First-principles data

Compound & Symmetry & Functional & Result \\
\hline
Al$_{4}$NiMg & Cmcm & DFT-r2SCAN & DOS at the Fermi level 0.30 per eV per atom \\
ZnSbO$_{2}$Br & P2$_{1}$/m & r²SCAN with spin–orbit coupling & energy separation of the spin-split valence bands 0.00 meV; valence-band spin-splitting constant 0.00 eV Å; conduction-band spin splitting 0.00 meV; spin-splitting strength α in the conduction band 0.00 eV Å \\
Cs2TlAlF6 & Fm-3m & DFT-r2SCAN & modulus of rigidity 17.5 GPa; modulus of elasticity 46.2 GPa; Poisson's coefficient ν 0.32; density 5.49 g/cm³; bulk modulus −V(∂P/∂V) 43.2 GPa; universal anisotropic index 0.37 \\
MgCoIr & Imma & DFT-r2SCAN & absolute local spin moment on Co including SOC 1.71 Bohr magnetons \\
C7H5KO5S & P-1 & r²SCAN+rVV10 & bulk-to-shear modulus ratio 2.54; v$_{l}$ 4.14 km s⁻¹; transverse sound velocity 2.10 km s⁻¹; Debye-averaged speed of sound 2.36 km s⁻¹; Θ$_{D}$ 316 K; minimum phonon thermal conductivity 0.94 W m-1 K-1 \\
IrLa$_{2}$O$_{6}$ & P2$_{1}$/c & DFT-HSE06 & calculated E$_{g}$ (direct) 2.03 eV \\
ScRhIrGa & Pmmm & DFT-r2SCAN & elastic stiffness C11 244 GPa; elastic stiffness C12 161 GPa; elastic stiffness C13 165 GPa; elastic stiffness C22 281 GPa; elastic stiffness C23 144 GPa; elastic stiffness C33 279 GPa \\
MnNaBr$_{4}$ & C2/c & r²SCAN+U+rVV10 & m$_{e}$* along a 1.3 mₑ; effective electron mass in the b direction 9.7 mₑ; effective mass of electrons along the ab-plane normal 16 mₑ \\
MgMn$_{3}$P$_{4}$O$_{14}$ & P2$_{1}$/c & r²SCAN+U & total magnetic moment per atom 0.23 μ_B/atom \\
Co$_{4}$VGe$_{2}$ & R-3m & DFT-r2SCAN & V 3d projected DOS at the Fermi level (states/eV per V atom) 0.68; Co 3d projected DOS at the Fermi level (states/eV per Co atom) 0.54; Ge 4s projected DOS at the Fermi level (states/eV per Ge atom) 0.017; Ge 4p projected DOS at the Fermi level (states/eV per Ge atom) 0.18 \\
InF$_{3}$ & Pnma & DFT-r2SCAN & m$_{e}$* along a 0.50 mₑ; effective electron mass in the b direction 0.51 mₑ; c-axis electron effective mass 0.52 mₑ \\
Sn$_{4}$Rh$_{4}$Ca$_{3}$ & I-43m & DFT-r2SCAN & DOS at the Fermi level 0.41 per eV per atom \\
Cs$_{2}$PoOF$_{4}$ & Cmcm & r²SCAN shifted to the HSE06 gap & refractive index along the a axis at 589 nm 1.62; index of refraction along b at a wavelength of 589 nm 1.66; n (E ∥ c, λ = 589 nm) 1.61 \\
InPd$_{6}$Ba$_{2}$Si & R-3m & DFT-r2SCAN & distance between the nearest palladium and silicon atoms 2.37 Å; distance between the nearest palladium and indium atoms 2.67 Å; distance between the nearest barium and palladium atoms 3.32 Å \\
LuRbCs$_{2}$Cl$_{6}$ & Fm-3m & r²SCAN+rVV10 shifted to the HSE06 gap & long-wavelength index of refraction 1.63; high-frequency dielectric constant 2.65; optical constant n at 589 nm 1.65; Abbe number 45; lowest photon energy with direct absorption coefficient α$_{dir}$ ≥ 1 μm⁻¹ 6.60 eV; calculated energy difference ΔE (absorption onset minus band gap) 0.14 eV \\
UFr$_{4}$S$_{5}$ & I4 & r²SCAN with spin–orbit coupling & energy separation of the spin-split valence bands 0.00 meV; conduction-band spin splitting 7 meV \\